clean RuAl(110), Ru atom (bonded to 7 C, and to 2 Al and Ru of the surface) of intact adsorbed (2,4-dimethylpentadienyl)(ethylcyclopentadienyl)ruthenium, surface coverage 1.00 nm⁻²
functional: r²SCAN+rVV10
remark: partly dissociated, with a bond stretched by over 18%
Ru-C bond length (min): 2.11 Å
longest Ru–C bond length: 2.28 Å
shortest adsorbate–surface Ru–Al distance: 2.55 Å
longest adsorbate–surface Ru–Al bond: 2.76 Å
bond length from adsorbate Ru to surface Ru: 2.75 Å
height h above the top non-H atom of the adsorbate-free slab: 2.1 Å